Calculated properties

r2SCAN predicts that Cl on O's site in amorphous InGaZnO4 (charge +1, as a chloride ion, with Cl bonded to In at 2.48 Å, Zn at 2.51 Å, In at 2.59 Å) (remark: a learned potential made the glass) has a highest harmonic vibrational frequency of the defect atoms (host fixed) of 278 cm⁻¹ and a Bader charge on that Cl atom of -0.60 e.